Task: estimate the r²SCAN result for CaMgO2 (space group #31).
Answer: magnetic moment 0.00 μB per atom

Task: estimate the r2SCAN+U+rVV10 result for CoThCl6 (space group #15) (remark: the magnetic order is undecided).
Answer: magnetic moment 0.38 μB per atom

Task: estimate the r²SCAN result for Pd3C2 (space group #2) (remark: the magnetic order is undecided).
Answer: magnetic moment 0.26 μB per atom

Task: estimate the r²SCAN result for ordered Cs0.5Rb0.5Au (space group #225).
Answer: magnetic moment 0.00 μB per atom

Task: estimate the r²SCAN result for BeB4O6(OH)2 (space group P21).
Answer: magnetic moment 0.00 μB per atom

Q: What does r2SCAN+rVV10 give for KInSe2 (space group #140)?
A: The magnetic moment is 0.00 μB per atom.

Q: What does r²SCAN give for NiNb2N4 (space group #12)?
A: The magnetic moment is 0.00 μB per atom.

Task: estimate the r²SCAN result for Sr2MgIn2N4 (space group #12).
Answer: magnetic moment 0.00 μB per atom

Task: estimate the r²SCAN result for ZrMo2O5 (space group P-1).
Answer: magnetic moment 0.00 μB per atom

Q: What does r2SCAN+rVV10 give for MgNiFeSnSe4 (space group #63) (remark: the magnetic order is undecided)?
A: The magnetic moment is 0.41 μB per atom.

Q: What does r²SCAN give for Ca2Ga(CN2)2N (space group #8)?
A: The magnetic moment is 0.00 μB per atom.

Q: What does r²SCAN give for Nb2Rh2B3 (space group #36)?
A: The magnetic moment is 0.00 μB per atom.